| formula | symmetry | method | result |
|---|---|---|---|
| rhombohedral La8C3NCl4 | #166 | r²SCAN | average volume of lanthanum atoms by Bader partitioning 23.3 Å3; average volume of carbon atoms by Bader partitioning 19.4 Å3; average volume of nitrogen atoms by Bader partitioning 16.4 Å3; average volume of chlorine atoms by Bader partitioning 27.7 Å3 |
| monoclinic SrBiAuSe3 | #11 | r²SCAN+rVV10 | average volume of strontium atoms by Bader partitioning 18.7 Å3; average volume of bismuth atoms by Bader partitioning 23.1 Å3; average volume of gold atoms by Bader partitioning 23.6 Å3; average volume of selenium atoms by Bader partitioning 30.1 Å3 |
| CsKMg2Bi2 | P4mm | r²SCAN+rVV10 | average volume of cesium atoms by Bader partitioning 43.0 Å3; average volume of potassium atoms by Bader partitioning 25.9 Å3; average volume of magnesium atoms by Bader partitioning 8.6 Å3; average volume of bismuth atoms by Bader partitioning 64.6 Å3 |
| triclinic Hg3Te3SO12 | #2 | r²SCAN+rVV10 | average volume of mercury atoms by Bader partitioning 18.8 Å3; average volume of tellurium atoms by Bader partitioning 18.6 Å3; average volume of sulfur atoms by Bader partitioning 3.6 Å3; average volume of oxygen atoms by Bader partitioning 14.2 Å3 |
| monoclinic C12H21NO | #4 | r²SCAN+rVV10 | average volume of carbon atoms by Bader partitioning 8.6 Å3; average volume of hydrogen atoms by Bader partitioning 6.4 Å3; average volume of oxygen atoms by Bader partitioning 16.2 Å3; average volume of nitrogen atoms by Bader partitioning 9.7 Å3 |
| triclinic PtS4F | #2 | r²SCAN+rVV10 | average volume of platinum atoms by Bader partitioning 22.5 Å3; average volume of sulfur atoms by Bader partitioning 22.6 Å3; average volume of fluorine atoms by Bader partitioning 15.9 Å3 |
| cubic Ba2CdReO6 | #225 | r²SCAN | average volume of barium atoms by Bader partitioning 22.6 Å3; average volume of cadmium atoms by Bader partitioning 13.0 Å3; average volume of rhenium atoms by Bader partitioning 9.1 Å3; average volume of oxygen atoms by Bader partitioning 13.0 Å3 |
| tetragonal La4Rh | #141 | r²SCAN | average volume of lanthanum atoms by Bader partitioning 35.8 Å3; average volume of rhodium atoms by Bader partitioning 31.5 Å3 |
| monoclinic C8H14 | #14 | r²SCAN+rVV10 | average volume of carbon atoms by Bader partitioning 10.6 Å3; average volume of hydrogen atoms by Bader partitioning 6.9 Å3 |
| monoclinic Ca2ZnF6 | #14 | r²SCAN | average volume of calcium atoms by Bader partitioning 11.8 Å3; average volume of zinc atoms by Bader partitioning 8.3 Å3; average volume of fluorine atoms by Bader partitioning 15.2 Å3 |
| orthorhombic LaMgAuGa2 | #44 | r²SCAN | average volume of lanthanum atoms by Bader partitioning 23.5 Å3; average volume of magnesium atoms by Bader partitioning 6.5 Å3; average volume of gold atoms by Bader partitioning 31.0 Å3; average volume of gallium atoms by Bader partitioning 23.2 Å3 |
| K3La(PO4)2 | P21/m | r²SCAN | average volume of potassium atoms by Bader partitioning 18.2 Å3; average volume of lanthanum atoms by Bader partitioning 18.0 Å3; average volume of phosphorus atoms by Bader partitioning 2.8 Å3; average volume of oxygen atoms by Bader partitioning 15.8 Å3 |
| triclinic Ba2As6O11 | #1 | r²SCAN | average volume of barium atoms by Bader partitioning 24.2 Å3; average volume of arsenic atoms by Bader partitioning 17.9 Å3; average volume of oxygen atoms by Bader partitioning 15.0 Å3 |
| tetragonal YMg2SnN | #123 | r²SCAN | average volume of yttrium atoms by Bader partitioning 15.0 Å3; average volume of magnesium atoms by Bader partitioning 6.3 Å3; average volume of tin atoms by Bader partitioning 45.2 Å3; average volume of nitrogen atoms by Bader partitioning 19.6 Å3 |
| trigonal Li2Pd(IO3)6 | #143 | r²SCAN | average volume of lithium atoms by Bader partitioning 3.2 Å3; average volume of palladium atoms by Bader partitioning 10.8 Å3; average volume of iodine atoms by Bader partitioning 16.3 Å3; average volume of oxygen atoms by Bader partitioning 15.4 Å3 |
| tetragonal HfGa2Ge | #139 | r²SCAN | average volume of hafnium atoms by Bader partitioning 14.6 Å3; average volume of gallium atoms by Bader partitioning 17.0 Å3; average volume of germanium atoms by Bader partitioning 19.6 Å3 |